Computed values

PBEsol predicts that InAl3P2As2 in P-4m2 (+2% uniaxial strain along [110]) has a lowest zone-center optical phonon frequency (negative if imaginary) of 56.41 1/cm, an orientation-averaged phonon thermal conductivity at 300 K of 16.26 W m⁻¹ K⁻¹, a phonon thermal conductivity κ_ph in the plane normal to c at 300 K of 19.58 W m⁻¹ K⁻¹, a κ_ph ∥ c at 300 K of 9.617 W m⁻¹ K⁻¹ and a Tr(κ_L)/3 at 300 K with zero isotopic mass variance of 16.27 W m⁻¹ K⁻¹.

LDA gives VRh3 in Pm-3m (-1.2% uniaxial strain along [001]) a lowest zone-center optical phonon frequency (negative if imaginary) of 145.7 1/cm.

GAM predicts that CuAsN2 in I-42d has a lowest zone-center optical phonon frequency (negative if imaginary) of 88.02 1/cm.

MACE-MPA-0+D3(BJ) (machine-learned potential) predicts that InGa3P3As in Amm2 (+0.5% uniaxial strain along [001]) has a lowest zone-center optical phonon frequency (negative if imaginary) of 63.22 1/cm.

HSE06 gives the Ti-Ni-Ga compound TiNi4Ga in Cmmm a lowest zone-center optical phonon frequency (negative if imaginary) of -80.02 1/cm.

PET-OMat-S (machine-learned potential) predicts that the rubidium silver iodide Rb3AgI4 in Cmmm has a lowest zone-center optical phonon frequency (negative if imaginary) of -26.37 1/cm.

HSE06 predicts that WAl2 in Cmcm (at 1.5 GPa) has a lowest zone-center optical phonon frequency (negative if imaginary) of 130.2 1/cm.

HISS predicts that the scandium zirconium nitride ScZrN2 in P4/mmm (-1% uniaxial strain along [110]) has a lowest zone-center optical phonon frequency (negative if imaginary) of 255.0 1/cm.